compound & symmetry & theory & remark & result \\
\hline
Hf3 Rh4 Si4 Ti1 & Cm, No. 8 & HSE & doubtful: it includes the strain energy of another functional's geometry & formation energy from the elements -1.21 eV per atom \\
Ru7Ni & Fm-3m & r²SCAN & - & bulk modulus B$_{0}$ 319 GPa \\